When the Sc2TcAl(311) surface (space group Fm-3m, No. 225) is calculated with r²SCAN+rVV10, the γ_surf is 2.03 J/m2.

When hexagonal Bi2Ge2Te5 (space group P-3m1) is calculated with r²SCAN, the electron-phonon coupling strength calculated with r2SCAN for 0.1 added electrons per atom is 1.21, the r2SCAN logarithmically averaged phonon energy ħω_log with 0.1 added electrons per atom is 5.6 meV, the anisotropic T_c at a doping of 0.1 electrons per atom (r2SCAN) is 6.8 K and the T_c at 0.1 e/atom electron doping (r2SCAN) is 6.6 K.

We ran r²SCAN on Ca2Zr7O16 (space group R-3, No. 148) and found that its cell volume per atom is 12.4 Å³/atom.

We ran vdW-DF-cx on Ca2LaN2 (space group R-3m) and found that its calculated band gap E_g is 0.00 eV.